With r2SCAN, we obtain for Ar at an interstitial site (Ar_i) in HfN (Fm-3m, No. 225) (Ar takes a site of N and pushes that atom out, under 1 bar of Ar, if no compound forms) (remark: not checked against measurements; the small cell strains the interstitial, raising its energy) a log₁₀ ceq (dissolved Ar atoms per host atom, T = 100 °C) of -193.5, a log₁₀ ceq (dissolved Ar atoms per host atom, T = 400 °C) of -110.2 and a log₁₀ ceq (dissolved Ar atoms per host atom, T = 800 °C) of -71.6. Calculations on Ar at an interstitial site (Ar_i) in TiSi (Pnma, No. 62) (under 1 bar of Ar, if no compound forms) with PBEsol on rescaled r²SCAN geometries (remark: not checked against measurements; the small cell strains the interstitial, raising its energy) yield a log₁₀ ceq (dissolved Ar atoms per host atom, T = 100 °C) of -140.2, a log₁₀ ceq (dissolved Ar atoms per host atom, T = 400 °C) of -81.0 and a log₁₀ ceq (dissolved Ar atoms per host atom, T = 800 °C) of -53.5.